DFT results

Formula; Space group; System; Theory; Result
LaCoSb2 (100) surface; P4/nmm, #129; 10.9 Å thick; HISS; "electronic density of states near the Fermi level (within about 0.2 eV) 0.236 states/eV per atom; spin polarisation of the electronic states near the Fermi level -2.65 %; maximum atom-resolved spin moment 1.938 μB"
W5Ir4Ni; P4/mmm; -; BEEF-vdW; electronic density of states near the Fermi level (within about 0.2 eV) 0.565 states/eV per atom